Calculated properties

We ran DFT (PBEsol) on AlGaInN<sub>3</sub> (space group No. 44) (+2.4% biaxial strain in the (001) plane) and found that its harmonic mean of the directional hole effective masses is 0.364 m₀, its elastic strain energy is 8.676 meV atom⁻¹ and its mean in-plane stress σ<sub>∥</sub> (positive = tensile) is 4.611 GPa. We ran DFT (PBEsol) on tetragonal WO3 (space group P4/ncc) (+3.6% biaxial strain in the (001) plane) (remark: doubtful) and found that its harmonic mean of the directional hole effective masses is 1.647 m₀. When Al<sub>5</sub>NP<sub>4</sub> (space group No. 44) (+0.8% uniaxial strain along [010]) is calculated with DFT (PBE), the a-axis lattice constant is 3.730 Å, the lattice parameter b is 19.01 Å, the c is 5.193 Å, the ρ<sub>calc</sub> is 2.460 g/cm^3, the mean NN distance is 2.199 Å and the shortest N–neighbor distance in the first coordination shell is 1.936 Å. When Ag<sub>5</sub>NiSn<sub>2</sub> (space group No. 25) (+1.6% uniaxial strain along [001]) is calculated with DFT-LDA, the distance from Sn to its farthest first-shell neighbor is 3.061 Å and the mean lateral strain ε<sub>lat</sub> is -0.543 %.